SCAN run on D023 ZrAl3 (space group I4/mmm) finished: DOS within ~0.4 eV of EF = 0.256 states/eV per atom
PBE run on monoclinic W-Mo compound W2Mo5 (001) (space group C2/m), 15.5 Å slab (remark: doubtful: it includes the strain energy of another functional's geometry) finished: surface energy σ = 3.33 J/m^2